Calculated properties

DFT-PBE gives W₂MoSi₆ (C222, orthorhombic) (+0.8% (001) biaxial strain) a calculated energy gap of 0.00 eV.

DFT (LDA) gives LiSbO₂ (P4mm, tetragonal) a calculated energy gap of 1.35 eV.

PBE0@PBE predicts that ordered WS₁.₅Te₀.₅ (P3m1, trigonal) (-0.5% [1-100] uniaxial strain) has a calculated energy gap of 1.76 eV.

DFT-PBEsol predicts that RuCo₃Ni (R3m, rhombohedral) has a calculated energy gap of 0.00 eV.